According to DFT (r2SCAN), Sr3PtAl2InPb2 (Amm2) has a density of 7.153 g/cm³, a mean distance to the nearest neighbour of 2.981 Å, a lattice constant a of 4.632 Å, a lattice constant b of 13.27 Å, a lattice constant c of 7.861 Å and a mean distance from the Pb site to its 9 nearest neighbours of 3.259 Å.

According to LAK, sodium hydroselenide (P2_1/m) (remark: doubtful) has a hole mass (harmonic mean over directions) of 0.783 m_e.